Simulation summary

PBE0-D3(BJ) on r2SCAN+rVV10 geometries predicts that one Cl2 molecule in TiSi$_2$O$_6$ in non-crystalline form (at one cell's bottleneck, in a ring of 4 Ti, 5 Si and 9 O atoms, centred 1.96 Å from the nearest atom of the undisturbed glass, closest contact Cl to O 2.65 Å) (remark: not checked against measurements; a learned potential made the glass; for the intact gas, which may also react with the glass) has a permeation barrier (highest point on the lowest-barrier path through the glass, relative to the free gas) of 1.89 eV and a bottleneck energy of the easiest diffusion path through the glass, relative to the most stable site of 2.41 eV.
r2SCAN on r2SCAN+rVV10 geometries gives one He atom in amorphous Hf2Si2O5N2 (at one cell's bottleneck, in a ring of 1 Hf, 5 Si, 4 N and 2 O atoms, centred 1.98 Å from the nearest atom of the undisturbed glass, closest contact He to O 2.17 Å) (remark: not checked against measurements; a learned potential made the glass) a permeation barrier (highest point on the lowest-barrier path through the glass, relative to the free gas) of 0.62 eV and a bottleneck energy of the easiest diffusion path through the glass, relative to the most stable site of 0.55 eV.
PBE0-D3(BJ) on r2SCAN+rVV10 geometries predicts that one Ne atom in amorphous Al2SiO5 (at one cell's bottleneck, in a ring of 2 Al, 3 Si and 5 O atoms, centred 1.62 Å from the nearest atom of the undisturbed glass, closest contact Ne to O 2.20 Å) (remark: not checked against measurements; a learned potential made the glass) has a permeation barrier (highest point on the lowest-barrier path through the glass, relative to the free gas) of 1.82 eV and a bottleneck energy of the easiest diffusion path through the glass, relative to the most stable site of 1.65 eV.
rev-vdW-DF2 on r2SCAN+rVV10 geometries predicts that one NH3 molecule in amorphous As2Se3 (at one cell's bottleneck, centred 2.03 Å from the nearest atom of the undisturbed glass, closest contact H to Se 2.57 Å) (remark: not checked against measurements; a learned potential made the glass; a lower path may be missing) has a permeation barrier (highest point on the lowest-barrier path through the glass, relative to the free gas) of 0.27 eV and a bottleneck energy of the easiest diffusion path through the glass, relative to the most stable site of 0.87 eV.